First-principles data

Crystal  Functional  Result
a single Au adatom on bare TaC(100)  r2SCAN+rVV10  adatom–Ta bond length (shortest) at the lowest-barrier diffusion transition state 2.61 Å; z_TS − z_top(clean) for the lowest-barrier hop 2.42 Å; net Bader charge at the saddle point of the lowest-energy hopping path -0.53 e; magnitude of the adatom's Hirshfeld spin moment at the transition state of the lowest-barrier hop 0.00 μ_B
a single In adatom at a close-packed step of Ta(110)  GGA-PBEsol  closest Ta contact distance at the base of the step 2.87 Å; Bader partial charge at the base of the step -0.23 e; absolute Hirshfeld spin moment at the foot of the step 0.00 μ_B